Simulation summary

[r²SCAN+rVV10] molybdenum(IV) telluride (MoTe₂) (Cmce, orthorhombic), (001) slab, outermost layer Te, subsurface Mo, pattern: 2 of 2 that end so: specific surface energy = 0.17 J/m^2
[r²SCAN] (001)-oriented AuS₅Y₆ surface (C2/m, monoclinic), outermost layer half a layer of AuS₂, subsurface 3 Y: specific surface energy = 1.36 J/m^2
[r²SCAN] (101̄1)-oriented AgNiPt₂ surface (R3̄m, rhombohedral), outermost layer half a layer of Ni, subsurface Pt: specific surface energy = 1.76 J/m^2
[r²SCAN] AuAlS2 (P63/mmc), (10-11) surface, ending in half a plane of Al over S: specific surface energy = 0.58 J/m^2
[r²SCAN+rVV10] (201)-oriented Br₁₀IrTb₆ surface (P1̄, triclinic), outermost layer TbBr3 (out of Br10IrTb6), subsurface Tb5IrBr7 (out of Br10IrTb6) and Br10IrTb6: specific surface energy = 0.40 J/m^2
[r²SCAN] (011̄5)-oriented CN₃Ti₄ surface (R3̄m, rhombohedral), outermost layer half a layer of N, subsurface Ti, N, Ti and C: specific surface energy = 1.99 J/m^2
[r²SCAN] calcium magnesium nitride (CaMg₂N₂) (P3̄m1, trigonal), (101̄1) slab, outermost layer Mg, subsurface N: specific surface energy = 1.04 J/m^2
[r²SCAN] BaCaCuO3 (C2/m), (11-1) surface, ending in Ca over 2 O: specific surface energy = 0.84 J/m^2
[r²SCAN] (103)-oriented Ge₂LaPd₂ surface (I4/mmm, tetragonal), outermost layer Pd, subsurface Ge: specific surface energy = 0.99 J/m^2
[r²SCAN] Ti7P4 (C2/m), (20-1) surface, ending in half a plane of Ti over P: specific surface energy = 1.94 J/m^2
[r²SCAN] (0001)-oriented HfN₂Sc surface (R3̄m, rhombohedral), outermost layer half a layer of Sc, subsurface N: specific surface energy = 2.84 J/m^2
[r²SCAN] (111̄)-oriented O₆Re₂Sc surface (P2₁/c, monoclinic), outermost layer O, subsurface 2 O: specific surface energy = 1.49 J/m^2
[r²SCAN] (105)-oriented α-ThSi2-type lanthanum digermanide surface, outermost layer Ge, subsurface La, Ge and Ge: specific surface energy = 0.61 J/m^2
[r²SCAN] Sr2LaTa3O11 (Immm), (100) surface, ending in Sr2LaTa3O11 over Sr2LaTa3O11: specific surface energy = 1.24 J/m^2
[r²SCAN] Ni5Ge3 (C2/c), (001) surface, ending in half a plane of Ge over Ni: specific surface energy = 1.53 J/m^2
[r²SCAN] chalcopyrite ZnSiP2 (I-42d), (101) surface, ending in half a plane of P over Zn: specific surface energy = 1.13 J/m^2
[r²SCAN] (001)-oriented MoNb₅Sn₂ surface (P4̄m2, tetragonal), outermost layer half a layer of Mo, subsurface Nb₂Sn: specific surface energy = 2.17 J/m^2
[r²SCAN] (001)-oriented BaGeMn surface (P4/nmm, tetragonal), outermost layer Ba, subsurface Ge: specific surface energy = 0.20 J/m^2
[r²SCAN+U] (311̄)-oriented Cu₂Mn₃O₈ surface (C2/m, monoclinic), outermost layer O, subsurface MnO₂: specific surface energy = 1.01 J/m^2
[r²SCAN] manganese tetraphosphide (MnP₄) (Cc, monoclinic), (010) slab, outermost layer 2 P, subsurface P: specific surface energy = 1.56 J/m^2
[r²SCAN+rVV10] (110)-oriented Ba₃LaTe₄ surface (Cmmm, orthorhombic), outermost layer half a layer of Ba, subsurface 2 Te: specific surface energy = 0.83 J/m^2
[r²SCAN+U] (111)-oriented BaCaCrF₇ surface (P2/c, monoclinic), outermost layer F (out of 3 F), subsurface 4 F, 2 F (out of 3 F) and CrF: specific surface energy = 0.54 J/m^2
[r²SCAN] (110)-oriented F₁₀RbSm₃ surface (Fm3̄m, cubic), outermost layer F (out of 5 F), subsurface 2 F, 2 Sm, 4 F (out of 5 F) and Rb₂Sm₂F₆: specific surface energy = 0.65 J/m^2
[r²SCAN] (110)-oriented B₂S₄Sn surface (P2₁/c, monoclinic), outermost layer SnB, subsurface SnS: specific surface energy = 0.21 J/m^2